First-principles data

compound  symmetry  method  result
Mg11La3  Immm  DFT (r2SCAN)  avg. Bader charge (La) 1.01 e; avg. Bader charge (Mg) -0.20 e
AgCaSeI  R-3m  r2SCAN+rVV10  formation enthalpy -1.3 eV atom⁻¹
InAlSe2  P-1  r2SCAN+rVV10  nearest-neighbour Al–Se distance 2.39 Å; nearest-neighbour In–Se distance 3.03 Å
La2Mn2C3  C2/m  DFT (r2SCAN)  mean energy of the filled carbon 2p states measured from the Fermi level -3.41 eV
SrUNbO6  P-31c  r2SCAN+U  formation enthalpy -3.3 eV atom⁻¹
RhFe3Ti4  P4/mmm  DFT (r2SCAN)  magnetic moment per atom 0.1 μB/atom
GaLaSi2  P-3m1  DFT (r2SCAN)  ε_1 at 633 nm -0.06; optical dielectric constant (imaginary part, 633 nm) 17
Hf2FeB2  P4/mbm  DFT (r2SCAN)  nearest-neighbour B–B distance 1.83 Å; nearest-neighbour Fe–B distance 2.44 Å; nearest-neighbour Hf–B distance 2.46 Å
Cu2GaS3  Imm2  DFT (r2SCAN)  absorptive part of the interband relative permittivity at 0.5 eV 23; absorptive part of the interband relative permittivity at 0.75 eV 8.8; absorptive part of the interband relative permittivity at 1 eV 2.9; absorptive part of the interband relative permittivity at 1.25 eV 1.0; absorptive part of the interband relative permittivity at 1.5 eV 0.72; absorptive part of the interband relative permittivity at 2 eV 0.46
Ga2Pd8Si  C2/m  DFT (r2SCAN)  Pd 4d contribution to N(E_F) in states per eV per Pd atom 0.23; Ga 4s contribution to N(E_F) in states per eV per Ga atom 0.079; Ga 4p contribution to N(E_F) in states per eV per Ga atom 0.33; Si 3p contribution to N(E_F) in states per eV per Si atom 0.35
CuHf4P  P4/mcc  DFT (r2SCAN)  nearest-neighbour Cu–Cu distance 2.61 Å; nearest-neighbour P–P distance 2.61 Å; nearest-neighbour Hf–P distance 2.74 Å
C13H9FN4O4  P-1  r2SCAN+rVV10 shifted to the HSE06 gap  calculated absorption onset relative to the band gap 0.03 eV; direct absorption onset at α = 10 μm⁻¹ 2.56 eV; direct absorption coefficient at 589 nm 0.00 per μm; theoretical maximum power conversion efficiency of a 0.5 μm thick solar cell from direct absorption 12.9 %
C11H12ClN3S2  P-1  r2SCAN+rVV10  ΔE(VB1–VB2) 0.10 eV
ZnSnP14  Pnma  r2SCAN shifted to the HSE06 gap  calculated absorption onset relative to the band gap 0.21 eV; direct absorption onset at α = 10 μm⁻¹ 2.50 eV; direct absorption coefficient at 589 nm 1.1 per μm; theoretical maximum power conversion efficiency of a 0.5 μm thick solar cell from direct absorption 17.9 %
Cr2RbCl6  P-31m  r2SCAN+U+rVV10 shifted to the HSE06 gap  static refractive index n(0) 2.41; high-frequency relative permittivity 5.80; refractive index n (λ = 589 nm) 1.81; double refraction at long wavelengths 1.495; optical anisotropy Δn (589 nm) 0.235; direct absorption onset at α = 1 μm⁻¹ 0.58 eV
Mn3B7O13I  F-43c  r2SCAN+U  energy separation to the next valence band of the same spin 0.00 eV
Pd2CuO5  C2/c  r2SCAN+U  V_zz(Cu) 8.55 ×10²¹ V/m²; asymmetry parameter of the electric field gradient at Cu 0.95; absolute value of the nuclear quadrupole coupling constant of copper 45.5 MHz; frequency of the uppermost Cu NQR line 25.9 MHz
In2MgTe4  I-42m  r2SCAN+rVV10  effective mass of conduction electrons within the a–b plane 0.14 m0; electron effective mass along c 0.21 m0
AlPtFeTi  F-43m  r2SCAN + spin-orbit coupling  magnetocrystalline anisotropy energy per unit volume -3.27 MJ/m³; magnetic anisotropy energy (MAE) -1.1 meV per magnetic atom
Ag2Mg9Ba3  Immm  DFT (r2SCAN)  electronic DOS at the Fermi energy 0.65 per eV per atom
YMgRh4Ga2  P4/mmm  DFT (r2SCAN)  Y 4d orbital occupancy per atom 2.2; mean energy of the filled yttrium 4d states measured from the Fermi level -3.07 eV; Rh 4d orbital occupancy per atom 8.5; mean energy of the filled rhodium 4d states measured from the Fermi level -2.34 eV; Ga 4s orbital occupancy per atom 1.2; mean energy of the filled gallium 4s states measured from the Fermi level -7.04 eV
Al7Cu2Hf3  R-3m  DFT (r2SCAN)  calculated energy gap including spin-orbit interaction 0.00 eV
Sn2AlLa2  Immm  DFT (r2SCAN)  ρλ figure of merit along the worst transport axis 47.6 ×10⁻¹⁶ Ω m²; current spin polarization -10 %
Sn2Ca5P6  Pbam  DFT (r2SCAN)  formation enthalpy -1.0 eV atom⁻¹